(La, Ta):Hf0.5Zr0.5O2, antipolar orthorhombic Pbca, La/(all cations) = 3.12%, Ta/(all cations) = 3.12%, zero external stress, random alloy modelled by one Hf15Zr15LaTaO64 SQS by r2SCAN+rVV10 (remark: not checked against measurements) -> smallest pseudocubic lattice constant 5.029 Å, middle pseudocubic lattice parameter 5.081 Å, longest pseudocubic lattice parameter 5.249 Å
polar orthorhombic ZrO2 (space group Pca2_1) with 6.25% of the cations replaced by Y and 6.25% by Ta, Zr28Y2Ta2O64 SQS supercell, one configuration, matched to the polar phase's (001) plane at 0% biaxial strain, own lowest-energy orientation by PBEsol (remark: not checked against measurements) -> smallest pseudocubic lattice constant 5.059 Å, middle pseudocubic lattice parameter 5.079 Å, longest pseudocubic lattice parameter 5.260 Å
HfO2 with the monoclinic P21/c structure and dual cation substitution by La (6.25%) and Nb (6.25%), Hf28La2Nb2O64 SQS supercell, one configuration, matched to the polar phase's (001) plane at +2% biaxial strain, own lowest-energy orientation by LDA (remark: not checked against measurements) -> smallest pseudocubic lattice constant 5.104 Å, middle pseudocubic lattice parameter 5.118 Å, longest pseudocubic lattice parameter 5.307 Å
non-polar orthorhombic (Pbcn) HfO2 with Si on 6.25% of the cation sites, clamped to the polar phase's (111) plane at +2% biaxial strain, in its own lowest orientation, one quasi-random Hf30Si2O64 cell by r2SCAN (remark: not checked against measurements) -> smallest pseudocubic lattice constant 4.952 Å, middle pseudocubic lattice parameter 5.148 Å, longest pseudocubic lattice parameter 5.567 Å